Crystal, Symmetry, System, Functional, Remark, Result
orthorhombic PbO, -, "Ga_Pb, 1/16 substitution", rVV10, -, substitution energy 0.39 eV
Ta3Ge4Si2, C222, -, SevenNet-l3i5 (machine-learned potential), without LO-TO splitting, highest zone-center phonon frequency 353 cm⁻¹